{"formula": "TaNbO4", "sg": "#12", "xc": "r2SCAN", "energy of formation [eV per atom]": -2.8}